NdCeLi2Se4 in P2/m
functional: r2SCAN+rVV10
volume per atom: 24.8 Å³/atom

Ga2Ag2Sr5 in Cmce
functional: r2SCAN
volume per atom: 33.5 Å³/atom